Computed values

crystal & system & method & remark & infrared intensity (per cell, summed over both in-plane directions) [km/mol] \\
\hline
hydroxylated α-cristobalite SiO$_2$(101) (single silanols, 4.9 OH/nm²) & band of the umbrella of CH3 bonded to O (3 modes per cell) at the reacting site after the step Hf-O-H* + Ti(OMe)4 → Hf-O-Ti(OMe)3* + MeOH (earlier: HfCl4 binds at O-H and loses Cl as HCl, then H2O replaces the grafted group's Cl with OH, releasing HCl (three times)), slab model with a cell area of 1.6 nm² & PBEsol & not checked against measurements; the product may have lower forms; rough, from few k-points & 1.9 \\